Computed values

1. FeSi-type AlPt, silicon substitutional on aluminum (Si_Al), site fraction 1/16: GGA-PBEsol substitution energy E_sub 0.72 eV
2. rhombohedral CdSe [R3m], neutral missing cadmium atom (v_Cd) (site 3 of 3), 24-atom host supercell: r²SCAN average nearest-neighbor outward relaxation at the defect site -0.083 Å, displacement d_max of the most displaced host atom 0.146 Å